Q: What does r2SCAN give for TiPt8Zn2 (C2/m)?
A: The mean interband ε″ (800–2500 nm) is 54.

Task: estimate the r2SCAN result for TiCuZnGa (Pmmm).
Answer: mean Bader effective charge QB of Ti 1.28 e, mean Bader effective charge QB of Cu -0.51 e, mean Bader effective charge QB of Zn -0.25 e and mean Bader effective charge QB of Ga -0.52 e

Task: estimate the r2SCAN result for Sr2RhAg (P4/mmm).
Answer: absorption cross section per unit volume of a small sphere in water from 400 to 700 nm 33 μm²/μm³ and absorption cross section per unit volume of a small sphere in water from 700 to 1350 nm 5.6 μm²/μm³

Q: What does r2SCAN give for NaTa3O8 (Ibam)?
A: The bulk modulus K is 216 GPa.